Computed values

At the r²SCAN level, Cs2RbCmF6 (space group Fm-3m) shows a heat of formation of -3.4 eV/atom.

At the r²SCAN level, Ti2CrGe2 (space group P4/mbm) shows a heat of formation of -0.5 eV/atom.

At the r²SCAN level, NaGdHgPb (space group F-43m) shows a heat of formation of -0.5 eV/atom.

At the r²SCAN level, LaRh4Cu (space group P-6m2) shows a heat of formation of -0.4 eV/atom.